Computed values

CCSD(T)//ωB97X-D3(BJ) predicts that the gas-phase ion-pair formation e⁻ + Ti(O)H2 → TiH2⁺ (rearranged) + O⁻ + e⁻ (remark: not checked against measurements; some of this molecule's thresholds have a large triples correction) has a thermochemical threshold energy at 0 K of 13.02 eV.
ωB97M-V//ωB97X-D3(BJ) predicts that the gas-phase dissociative electron attachment e⁻ + MnO(OH)2 → Mn(OH)2⁻ + O (remark: not checked against measurements; unsure, as CCSD(T) disagrees) has a thermochemical threshold energy at 0 K of 2.01 eV.
B2GP-PLYP-D3(BJ)//ωB97X-D3(BJ) predicts that the gas-phase ion-pair dissociation e⁻ + AlH(SH) → Al(SH)⁺ + H⁻ + e⁻ (remark: not checked against measurements) has a thermochemical threshold energy at 0 K of 9.69 eV.
B2GP-PLYP-D3(BJ)//ωB97X-D3(BJ) predicts that the gas-phase dissociative electron attachment e⁻ + C2H5Br → CH3CHBr⁻ + H (parent molecule: bromoethane) (remark: not checked against measurements) has a thermochemical threshold energy at 0 K of 3.45 eV.
B2GP-PLYP-D3(BJ)//ωB97X-D3(BJ) gives the reaction SnH<sub>2</sub>I<sub>2</sub>(g) + e⁻ → SnH<sub>2</sub>I⁺(g) + I(g) + 2e⁻ (remark: not checked against measurements) a thermochemical threshold energy at 0 K of 10.18 eV.
ωB97M-V//ωB97X-D3(BJ) predicts that the gas-phase dissociative electron attachment e⁻ + MeCHO → HCO⁻ + CH3 (parent molecule: acetaldehyde) (remark: not checked against measurements) has a thermochemical threshold energy at 0 K of 3.25 eV.
ωB97M-V//ωB97X-D3(BJ) predicts that the gas-phase ion-pair formation e⁻ + MnBr2 → MnBr⁺ + Br⁻ + e⁻ (remark: not checked against measurements) has a thermochemical threshold energy at 0 K of 8.38 eV.
PBE0-D3(BJ)//ωB97X-D3(BJ) predicts that gas-phase negative ion formation via e⁻ + C<sub>3</sub>F<sub>3</sub> → CFCCF⁻ + F (parent molecule: trifluoropropargyl radical) (remark: not checked against measurements) has a thermochemical threshold energy at 0 K of 3.14 eV.